First-principles data

With HSE06, we obtain for interstitial Fe in β-Si3N4 [P63/m] (in the lowest form on its migration path) (remark: the supercell may bias an open shell's anisotropy; not checked against measurements) a lowest principal value of the elastic dipole (positive if it expands the crystal) (charge 0) of -0.3 eV, a middle principal value of the elastic dipole (positive if it expands the crystal) (charge 0) of -0.3 eV and a highest principal value of the elastic dipole (positive if it expands the crystal) (charge 0) of 7.5 eV. Calculations on interstitial N ($\mathrm{N_{i}}$) in gallium nitride (GaN) (lowest-energy structure taken separately for each charge) with HSE06 (remark: not checked against measurements) yield a lowest principal value of the elastic dipole (positive if it expands the crystal) (charge +1, Fermi level at the valence band top) of 12.6 eV, a middle principal value of the elastic dipole (positive if it expands the crystal) (charge +1, Fermi level at the valence band top) of 13.9 eV and a highest principal value of the elastic dipole (positive if it expands the crystal) (charge +1, Fermi level at the valence band top) of 22.0 eV. Calculations on W on In's site next to interstitial O in InGaZnO4 [P2/m] (with its cations ordered, in its lowest form at each charge) with HSE06 (remark: not checked against measurements) yield a lowest principal value of the elastic dipole (positive if it expands the crystal) (charge +3, Fermi level at the valence band top) of -0.3 eV, a middle principal value of the elastic dipole (positive if it expands the crystal) (charge +3, Fermi level at the valence band top) of 11.9 eV and a highest principal value of the elastic dipole (positive if it expands the crystal) (charge +3, Fermi level at the valence band top) of 28.8 eV. With HSEsol, we obtain for a Si–Mg defect pair (SiAl–MgAl) in aluminum nitride (AlN) (lowest-energy structure taken separately for each charge) (remark: not checked against measurements) a lowest principal value of the elastic dipole (positive if it expands the crystal) (charge 0) of 0.5 eV, a middle principal value of the elastic dipole (positive if it expands the crystal) (charge 0) of 1.1 eV and a highest principal value of the elastic dipole (positive if it expands the crystal) (charge 0) of 2.5 eV. Calculations on a B–B defect pair (BSi–BSi) in 4H-silicon carbide (lowest-energy structure taken separately for each charge) with DD-r²SCAN (remark: not checked against measurements) yield a lowest principal value of the elastic dipole (positive if it expands the crystal) (charge 0) of -19.9 eV, a middle principal value of the elastic dipole (positive if it expands the crystal) (charge 0) of -15.9 eV and a highest principal value of the elastic dipole (positive if it expands the crystal) (charge 0) of -5.8 eV. Calculations on a Cl–C defect pair (ClO–CO) in monoclinic gallium oxide (lowest-energy structure taken separately for each charge) with HSE06 (remark: not checked against measurements) yield a lowest principal value of the elastic dipole (positive if it expands the crystal) (charge -1, Fermi level at the valence band top) of 22.1 eV, a middle principal value of the elastic dipole (positive if it expands the crystal) (charge -1, Fermi level at the valence band top) of 22.4 eV and a highest principal value of the elastic dipole (positive if it expands the crystal) (charge -1, Fermi level at the valence band top) of 24.2 eV. With HSE06, we obtain for a vacancy–Al defect pair (VO–AlLa) in A-type lanthanum oxide (lowest-energy structure taken separately for each charge) (remark: the supercell may bias an open shell's anisotropy; not checked against measurements) a lowest principal value of the elastic dipole (positive if it expands the crystal) (charge +1, Fermi level at the valence band top) of -10.4 eV, a middle principal value of the elastic dipole (positive if it expands the crystal) (charge +1, Fermi level at the valence band top) of -6.3 eV and a highest principal value of the elastic dipole (positive if it expands the crystal) (charge +1, Fermi level at the valence band top) of 3.2 eV. Calculations on H in an interstitial position ($\mathrm{H_{i}}$) in CuAu-type InGaAs$_2$ (chemically ordered alloy, most stable configuration at every charge state) with DD-r²SCAN (remark: not checked against measurements) yield a lowest principal value of the elastic dipole (positive if it expands the crystal) (charge +1, Fermi level at the valence band top) of 3.2 eV, a middle principal value of the elastic dipole (positive if it expands the crystal) (charge +1, Fermi level at the valence band top) of 5.1 eV and a highest principal value of the elastic dipole (positive if it expands the crystal) (charge +1, Fermi level at the valence band top) of 9.5 eV. Calculations on Co in an interstitial position ($\mathrm{Co_{i}}$) in zinc oxide (ZnO) (in the lowest-lying minimum on its diffusion path) with PBEsol (remark: a rival form or path lies close; the supercell may bias an open shell's anisotropy; not checked against measurements) yield a lowest principal value of the elastic dipole (positive if it expands the crystal) (charge +2, Fermi level at the valence band top) of 9.3 eV, a middle principal value of the elastic dipole (positive if it expands the crystal) (charge +2, Fermi level at the valence band top) of 14.0 eV and a highest principal value of the elastic dipole (positive if it expands the crystal) (charge +2, Fermi level at the valence band top) of 14.0 eV. Calculations on F on O's site next to interstitial H in α-quartz GeO2 [P3121] (in its lowest form at each charge) with HSE06 (remark: the pair may not be bound; not checked against measurements) yield a lowest principal value of the elastic dipole (positive if it expands the crystal) (charge +2, Fermi level at the valence band top) of -4.9 eV, a middle principal value of the elastic dipole (positive if it expands the crystal) (charge +2, Fermi level at the valence band top) of -0.2 eV and a highest principal value of the elastic dipole (positive if it expands the crystal) (charge +2, Fermi level at the valence band top) of 3.1 eV. With r2SCAN, we obtain for a Si substitutional on Y (SiY) in C-type yttrium oxide (lowest-energy structure taken separately for each charge) (remark: the supercell may bias an open shell's anisotropy; not checked against measurements) a lowest principal value of the elastic dipole (positive if it expands the crystal) (charge +2, Fermi level at the valence band top) of -13.2 eV, a middle principal value of the elastic dipole (positive if it expands the crystal) (charge +2, Fermi level at the valence band top) of -9.1 eV and a highest principal value of the elastic dipole (positive if it expands the crystal) (charge +2, Fermi level at the valence band top) of -6.3 eV. Calculations on a H–vacancy defect pair ($\mathrm{H_{i}}$–$\mathrm{V_{Sc}}$) in bixbyite scandium oxide (lowest-energy structure taken separately for each charge) with r2SCAN (remark: the pair may not be bound; not checked against measurements) yield a lowest principal value of the elastic dipole (positive if it expands the crystal) (charge -4, Fermi level at the valence band top) of 15.7 eV, a middle principal value of the elastic dipole (positive if it expands the crystal) (charge -4, Fermi level at the valence band top) of 15.7 eV and a highest principal value of the elastic dipole (positive if it expands the crystal) (charge -4, Fermi level at the valence band top) of 22.0 eV. With PBEsol, we obtain for Ga on C's site next to a vacancy of C in C [Fd-3m] (in the lowest form on its migration path) (remark: depends on the cell's size; the same calculation in r2SCAN missed its lab check) a lowest principal value of the elastic dipole (positive if it expands the crystal) (charge -2, Fermi level at the valence band top) of -10.9 eV, a middle principal value of the elastic dipole (positive if it expands the crystal) (charge -2, Fermi level at the valence band top) of 29.3 eV and a highest principal value of the elastic dipole (positive if it expands the crystal) (charge -2, Fermi level at the valence band top) of 29.3 eV. Calculations on a vacancy–Si defect pair (VO–SiHf) in monoclinic HZO (HfZrO$_4$) [Pc] (chemically ordered alloy, most stable configuration at every charge state) with r2SCAN (remark: the supercell may bias an open shell's anisotropy; not checked against measurements) yield a lowest principal value of the elastic dipole (positive if it expands the crystal) (charge -1, Fermi level at the valence band top) of 0.5 eV, a middle principal value of the elastic dipole (positive if it expands the crystal) (charge -1, Fermi level at the valence band top) of 4.6 eV and a highest principal value of the elastic dipole (positive if it expands the crystal) (charge -1, Fermi level at the valence band top) of 7.0 eV. Calculations on interstitial Ti in monoclinic HfO2 [P21/c] (in its lowest form at each charge) with DD-r²SCAN (remark: not checked against measurements) yield a lowest principal value of the elastic dipole (positive if it expands the crystal) (charge +4, Fermi level at the valence band top) of 3.0 eV, a middle principal value of the elastic dipole (positive if it expands the crystal) (charge +4, Fermi level at the valence band top) of 16.4 eV and a highest principal value of the elastic dipole (positive if it expands the crystal) (charge +4, Fermi level at the valence band top) of 30.1 eV. With r2SCAN, we obtain for a vacancy–Ge defect pair (VO–GeZr) in monoclinic zirconia [P2$_1$/c] (lowest-energy structure taken separately for each charge) (remark: the supercell may bias an open shell's anisotropy; not checked against measurements) a lowest principal value of the elastic dipole (positive if it expands the crystal) (charge -1, Fermi level at the valence band top) of 0.9 eV, a middle principal value of the elastic dipole (positive if it expands the crystal) (charge -1, Fermi level at the valence band top) of 3.6 eV and a highest principal value of the elastic dipole (positive if it expands the crystal) (charge -1, Fermi level at the valence band top) of 8.3 eV. With HSEsol, we obtain for an Y substitutional on Al (YAl) in sapphire (alumina) (lowest-energy structure taken separately for each charge) (remark: the supercell may bias an open shell's anisotropy; not checked against measurements) a lowest principal value of the elastic dipole (positive if it expands the crystal) (charge +1, Fermi level at the valence band top) of 19.8 eV, a middle principal value of the elastic dipole (positive if it expands the crystal) (charge +1, Fermi level at the valence band top) of 21.8 eV and a highest principal value of the elastic dipole (positive if it expands the crystal) (charge +1, Fermi level at the valence band top) of 25.6 eV. Calculations on an As substitutional on Si (AsSi) in low quartz (silica) (lowest-energy structure taken separately for each charge) with DD-r²SCAN (remark: not checked against measurements) yield a lowest principal value of the elastic dipole (positive if it expands the crystal) (charge +1, Fermi level at the valence band top) of -2.7 eV, a middle principal value of the elastic dipole (positive if it expands the crystal) (charge +1, Fermi level at the valence band top) of -1.9 eV and a highest principal value of the elastic dipole (positive if it expands the crystal) (charge +1, Fermi level at the valence band top) of -0.9 eV. Calculations on the Al–vacancy pair (VW–AlW) in tungsten (W) (in the lowest-lying minimum on its diffusion path) with RPBE (remark: the same calculation in PBEsol missed its lab check) yield a lowest principal value of the elastic dipole (positive if it expands the crystal) of -14.3 eV, a middle principal value of the elastic dipole (positive if it expands the crystal) of -10.4 eV and a highest principal value of the elastic dipole (positive if it expands the crystal) of -10.4 eV. With DD-r²SCAN, we obtain for a Sc substitutional on In (ScIn) in cubic indium oxide (lowest-energy structure taken separately for each charge) (remark: the supercell may bias an open shell's anisotropy; not checked against measurements) a lowest principal value of the elastic dipole (positive if it expands the crystal) (charge +1, Fermi level at the valence band top) of -1.6 eV, a middle principal value of the elastic dipole (positive if it expands the crystal) (charge +1, Fermi level at the valence band top) of 0.0 eV and a highest principal value of the elastic dipole (positive if it expands the crystal) (charge +1, Fermi level at the valence band top) of 1.6 eV. With DD-r²SCAN, we obtain for O on N's site next to interstitial H in Si2N2O [Cmc21] (in its lowest form at each charge) (remark: not checked against measurements) a lowest principal value of the elastic dipole (positive if it expands the crystal) (charge 0) of -3.6 eV, a middle principal value of the elastic dipole (positive if it expands the crystal) (charge 0) of 1.3 eV and a highest principal value of the elastic dipole (positive if it expands the crystal) (charge 0) of 12.4 eV. With HSE06, we obtain for a vacancy–Na defect pair (VO–NaMg) in magnesium oxide (MgO) (lowest-energy structure taken separately for each charge) (remark: not checked against measurements) a lowest principal value of the elastic dipole (positive if it expands the crystal) (charge +1, Fermi level at the valence band top) of 5.3 eV, a middle principal value of the elastic dipole (positive if it expands the crystal) (charge +1, Fermi level at the valence band top) of 10.0 eV and a highest principal value of the elastic dipole (positive if it expands the crystal) (charge +1, Fermi level at the valence band top) of 10.0 eV. With r2SCAN, we obtain for Ti in an interstitial position ($\mathrm{Ti_{i}}$) in silicon (Si) (in the lowest-lying minimum on its diffusion path) (remark: this method missed its lab check) a lowest principal value of the elastic dipole (positive if it expands the crystal) (charge 0) of 3.1 eV, a middle principal value of the elastic dipole (positive if it expands the crystal) (charge 0) of 3.4 eV and a highest principal value of the elastic dipole (positive if it expands the crystal) (charge 0) of 3.4 eV. Calculations on N on As's site next to a vacancy of As in zinc-blende GaAs [F-43m] (in its lowest form at each charge) with HSE06 yield a lowest principal value of the elastic dipole (positive if it expands the crystal) (charge +1, Fermi level at the valence band top) of -24.6 eV, a middle principal value of the elastic dipole (positive if it expands the crystal) (charge +1, Fermi level at the valence band top) of -14.7 eV and a highest principal value of the elastic dipole (positive if it expands the crystal) (charge +1, Fermi level at the valence band top) of -9.5 eV. Calculations on a H–Cl defect pair ($\mathrm{H_{i}}$–$\mathrm{Cl_{O}}$) in cubic cuprous oxide (Cu$_2$O) [Pn$\bar{3}$m] (lowest-energy structure taken separately for each charge) with HSE06 (remark: the supercell may bias an open shell's anisotropy; not checked against measurements) yield a lowest principal value of the elastic dipole (positive if it expands the crystal) (charge -1, Fermi level at the valence band top) of -2.9 eV, a middle principal value of the elastic dipole (positive if it expands the crystal) (charge -1, Fermi level at the valence band top) of 1.0 eV and a highest principal value of the elastic dipole (positive if it expands the crystal) (charge -1, Fermi level at the valence band top) of 5.2 eV.